Calculated properties

bare (100) face of TiN, surface Ti atom (bonded to 5 N, and to O of the adsorbate; 0.5 Å above the adsorbate-free surface's top heavy atom) beside the adsorbed product of the step RuO4 → RuO3* + O*, adsorbate coverage of 0.86 per nm² by PBEsol ΔSCF on r2SCAN+rVV10 geometries (remark: its lab check passed, but had no case like this; may be in another magnetic state; the product may have lower forms) => Ti 2p3/2 binding energy shift relative to the substrate peak 0.02 eV